initially clean Au(100) after adsorption of 11.9 F atoms per nm² (in-plane supercell area: 1.34 nm2) was studied in r2SCAN+rVV10 (remark: a rebuilt layer, which a real surface needn't reach; from a provisional projection), where its average back-bond ICOHP to Au before surface modification (bonds that stay intact, surface Au that receives 1 added F) equals -0.69 eV and its average back-bond ICOHP to Au after surface modification (unbroken bonds, surface Au with 1 added F) equals -0.71 eV.